Calculated properties

Calculations on Mg12Zn3AlSe16 in R3m with r²SCAN yield a volume of 25.5 Å³/atom.
With HSE, we obtain for Cu3WO6 in Pa-3 a theoretical band gap of 3.50 eV.
With an optimally tuned hybrid with spin-orbit coupling, we obtain for F3 K1 O1 Sn1 in No. 62 a theoretical band gap of 6.73 eV.
With r²SCAN, we obtain for Cl1 La1 O1 in No. 166 a density of 4.49 g/cm³, an energy above competing phases of 108 meV/atom and a cohesive energy of 6.09 eV/atom. Measurements on Cl1 La1 O1 (PbFCl type, P4/nmm) find a density of 5.41 g/cm³ (X-ray density from lattice constants, X-ray diffraction).
Calculations on calcium iridium arsenide (Ca<sub>4</sub>Ir<sub>7</sub>As<sub>6</sub>) in No. 229 with r²SCAN yield a volume of 17.1 Å³/atom.
With r²SCAN, we obtain for intermetallic Co<sub>5</sub>Ga<sub>3</sub> in No. 65 a volume of 11.6 Å³/atom.
With r²SCAN+rVV10, we obtain for HgBeTe2 in Pna21 a magnetic moment of 0.00 μB/atom.
With r²SCAN, we obtain for Ag6 Ir1 Li2 O12 Ru3 in No. 149 a magnetic moment of 0.29 μB/atom.
Calculations on Be2 Ge1 Te4 in No. 121 with r²SCAN+rVV10 yield a volume of 26.6 Å³/atom.
Calculations on HfZr2Ag2N2 in R-3m with r²SCAN yield a density of 9.27 g/cm³, a cohesive energy of 5.78 eV/atom and a states at Fermi level of 0.284 per eV per atom.
With r²SCAN, we obtain for Cl4 I5 Re3 in No. 11 a magnetic moment of 0.00 μB/atom.
Calculations on half-Heusler MgNiSb with r²SCAN+rVV10 yield a density of 6.26 g/cm³, an energy above competing phases of -49 meV/atom, a cohesive energy of 3.61 eV/atom and a states at Fermi level of 0.47 per eV per atom.
With DD-r²SCANH, we obtain for KNaF2 in P63/mmc an excess of the least direct gap over the band gap by DD-r2SCANH of 0.00 eV.
Calculations on indium tungsten oxide (InWO<sub>4</sub>) in No. 65 with harmonic phonons (r²SCAN+U, with PBEsol+U's Born charges) yield a lowest optical phonon at Γ (negative if imaginary) by r2SCAN+U of 92 cm⁻¹, a highest phonon at Γ without the LO shift by r2SCAN+U of 824 cm⁻¹, a lowest phonon among the waves that double the cell (negative if imaginary) by r2SCAN+U of 54 cm⁻¹, a most imaginary phonon (negative, or 0 if there is none) by r2SCAN+U of 0 cm⁻¹, a top of the phonon spectrum by r2SCAN+U of 845 cm⁻¹ and a mean phonon frequency by r2SCAN+U of 367 cm⁻¹.
With r²SCAN, we obtain for Bi2MoO6 in Pca21 a magnetic moment of 0.00 μB/atom.
Calculations on ordered SnTe<sub>0.5</sub>Se<sub>1.5</sub> in No. 166 with r²SCAN+rVV10 yield a density of 5.87 g/cm³, an energy above competing phases of 33 meV/atom and a cohesive energy of 3.24 eV/atom.
With HSE06, with the vacuum from r²SCAN+rVV10, we obtain for the (010) surface of Cl4 Mg1 O2 U1 in No. 12 an electron affinity by HSE06 at the most stable face of 5.32 eV.
With r²SCAN, we obtain for the (100) surface of copper nickel germanide (Cu<sub>2</sub>NiGe) in No. 59 (no spin) a work function of 4.76 eV.
With r²SCAN, we obtain for LuPd2Sn in Fm-3m a theoretical band gap of 0.00 eV. Experimentally, LuPd2Sn (Fm-3m) has a band gap of 0 eV (BiF3 type, a metal, no gap).
Calculations on the (211) surface of Ba2In2O5 in Ima2 with r²SCAN yield a surface energy of 1.03 J/m2.
Calculations on the (0001) surface of indium hafnium nitride (In<sub>4</sub>Hf<sub>9</sub>N<sub>6</sub>) in No. 164 with RPBE yield an adsorption energy of H by RPBE of 0.33 eV.
With HSEsol, we obtain for calcium mercury oxide (CaHgO<sub>2</sub>) in No. 166 a volume of 16.8 Å³/atom.
Calculations on Be7 C2 N2 in No. 227 with HSE yield a theoretical band gap of 2.31 eV.
With r²SCAN, we obtain for the (201) surface of As16 Ca7 Mn16 Si1 in No. 8 a surface energy of 0.61 J/m2.
With r²SCAN+rVV10, we obtain for LaTeI in Pnma a bulk modulus of 42 GPa.
With r²SCAN, we obtain for the (100) surface of manganese palladium boride (Mn<sub>2</sub>Pd<sub>6</sub>B) in No. 225 a surface energy of 1.68 J/m2.
With GGA-PBEsol, we obtain for niobium platinum carbide (Nb<sub>3</sub>PtC<sub>2</sub>) in No. 194 a formation energy of -0.58 eV/atom.
With the study of adsorption in HSE06 (starting from r²SCAN's structures), we obtain for the (001) surface of Ni3Sn2Sb in Immm an adsorption energy of S by HSE06 of -0.96 eV.
With r²SCAN, we obtain for the (11-22) surface of yttrium indium hafnium nitride (Y<sub>6</sub>In<sub>2</sub>HfN<sub>9</sub>) in No. 162 a work function of 1.98 eV.
With r²SCAN, we obtain for the (113) surface of scandium platinum tin antimonide (Sc<sub>2</sub>Pt<sub>2</sub>SnSb) in No. 115 a surface energy of 1.44 J/m2.
With r²SCAN, we obtain for CuZnAl2GeAs3S2 in C222 a formation energy of -0.56 eV/atom.
With r²SCAN+U+rVV10, we obtain for Mn3O2(TeO3)2 in C2/m a formation energy of -1.60 eV/atom.